First-principles data

PbHg3STe3 (Pmm2) by r²SCAN → hole mass (harmonic mean over directions) 1.435 m_e
Ga5Al2Sb7 (I-4m2) by r2SCAN-L → hole mass (harmonic mean over directions) 0.098 m_e